First-principles data

| Formula | System | Method | Remark | Result |
|---|---|---|---|---|
| O₂ molecule at an interstitial site in amorphous InGaZnO with an In:Ga:Zn ratio of 1:3:2 | site-averaged next to voids, Fermi level at Ec, reference state: gaseous O₂ | DD-PBE0 | a learned potential made the glass; not checked against measurements, and a related check on crystals missed; without dispersion | formation energy at charge 0 1.06 eV; formation energy at charge -1 -0.21 eV; formation energy at charge -2 -1.34 eV |
| amorphous In-Ga-Zn oxide (In:Ga:Zn = 3:1:2) | O atom (bonded to 1 In, 1 Ga and 1 Zn at 1.81 to 2.17 Å) (the higher in coupling of 2 such), defect-free, quenched sample 7 | r²SCAN with semicore states | such values missed their lab check; a learned potential made the glass | NQCC C_Q for ¹⁷O 5.22 MHz |